{"formula": "α-cristobalite SiO2(101) surface with 4.9 single silanol groups per nm²", "case": "band of the O-H stretch of hydrogen-bonded OH bonded to Si (the lower in wavenumber of 2 such; one mode per cell) at the reacting site after the step O-H* + Mo(NtBu)2(NMe2)2 → O-Mo(NtBu)2(NMe2)* + HNMe2, 1.6 nm² cell", "xc": "r²SCAN+rVV10", "remark": "the product may have lower forms", "average bond length for the stretching mode [Å]": 0.996, "axial component of the bond's Cartesian interatomic force constant [eV/Å²]": 33.5, "H···N hydrogen bond distance [Å]": 1.78}
{"formula": "otherwise H-covered Si(001)-2×1", "case": "band of the Ge-H stretch of GeH bonded to Ge and two Si (one mode per cell) at the reacting site after the step SiH4(g) → SiH3* + H* (at the two atoms of one dimer (bare Ge and bare Ge)), 2.4 nm² cell", "xc": "rev-vdW-DF2", "remark": "the product may have lower forms", "average bond length for the stretching mode [Å]": 1.555}